Computed values

crystal, system, functional, remark, result
"Si(100)-(2×1), with one H on each dimer atom", "etch step (*Si)SiCl3 + Cl(g) → *Si• + SiCl4(g) (Cl• breaking the last Si-Si back bond; once the site has reacted with 2 HCl), 1.18 nm² cell", rev-vdW-DF2//r²SCAN+rVV10, r2SCAN+rVV10 missed its lab check on barriers; a barrierless path may exist; its electronic state is in doubt; semilocal DFT tends to lower or remove radicals' barriers; the saddle covers only a later part of the step; without the halogen atom's spin-orbit coupling, saddle-point energy relative to the separated reactants -1.21 eV
amorphous Si₃N₄ surface with 4.3 NH₂ nm⁻² and 4.3 NH nm⁻², "reaction N-H* + Ru(EtCp)(NC4H4) → N-Ru(EtCp)* + pyrrole (Ru(EtCp)(NC4H4) = (ethylcyclopentadienyl)(pyrrolyl)ruthenium) at a full inhibitor layer of acetylacetone (enol) (bound by Hacac + NH2* → C5H7O2* + NH3; 3.4 per nm²), less one molecule per cell,, in-plane cell area 1.16 nm²", rev-vdW-DF2//r²SCAN+rVV10, not checked against measurements; its edge-sharing tetrahedra may be unusually reactive; one patch of a glass that a learned potential made; the slab has a lower form, "ΔE‡ relative to the separated reactants 1.70 eV; barrier height measured from the adsorbed state 2.42 eV; increase in TS energy caused by the inhibitor, relative to the uninhibited surface, each at its best site 1.40 eV; reaction energy from the separated reactants to the adsorbed products 1.28 eV; ΔE, separated reactants → separated products 1.91 eV"